DFT results

| crystal | space group | theory | remark | enthalpy of formation [eV/atom] | expt. |
|---|---|---|---|---|---|
| Co4NiSn10 | I4/mmm, #139 | PBE | doubtful: it includes the strain energy of another functional's geometry | -0.05 | - |
| AlGa2N3 | Imm2, #44 | MACE-MPA-0+D3(BJ) (machine-learned potential) | - | -0.93 | - |
| ReP2 | P63/mmc | PET-OMat-S (machine-learned potential) | - | 0.22 | - |
| Ga4PAs2Sb | Pm, #6 | PBEsol | - | -0.23 | - |
| ScZn2Te3F | P-6m2, #187 | r2SCAN | - | -1.15 | - |
| LaLiTi2O6 | P4/mmm | r²SCAN+D3(BJ) | - | -3.32 | - |
| NaLi2Sb | Fm-3m | r2SCAN | - | -0.69 | - |
| BaSrHf2O6 | P4/mmm | LAK | - | -3.75 | - |
| TlPbBr3 | Pm-3m, #221 | PBE | - | -0.90 | - |
| Ba2AsNbO6 | P4/mmm, #123 | PBE | - | -2.41 | - |
| LaScTa2O8 | Cm | PBEsol | - | -3.20 | - |
| CuInSn2O6 | R3, #146 | MACE-MPA-0 (machine-learned potential) | - | -1.50 | - |
| Sb4SeS | P-3m1, #164 | rev-vdW-DF2 | - | -0.11 | - |
| Zn2AsI | R3m, #160 | PBEsol | - | -0.29 | - |
| RhCo | P-6m2, #187 | MS2 | doubtful: it includes the strain energy of another functional's geometry | 0.06 | - |
| Pb2CdSe3 | P-3m1, #164 | PW91 | - | -0.54 | - |
| MoSSe | P-6m2, #187 | PBEsol | doubtful: it includes the strain energy of another functional's geometry | -0.84 | - |
| Ga2Al2AsSb3 | P-4m2, #115 | PBEsol | - | -0.14 | - |
| niobium mononitride | P63mc, #186 | PBE | - | -0.78 | NbN (phase not stated): formation enthalpy -236.4 kJ/mol (298.15 K) |
| Si2CGe | R3m | rSCAN | doubtful: it includes the strain energy of another functional's geometry | 0.35 | - |
| Ag2NiSn | Fm-3m, #225 | PBE | - | 0.17 | - |
| Ba2FeTaO6 | P4/mmm | LDA | - | -2.93 | - |
| NiCuAl2 | P4mm | PBEsol | - | -0.33 | - |
| Pb6S5Se | P-3m1, #164 | PBEsol | - | -0.55 | - |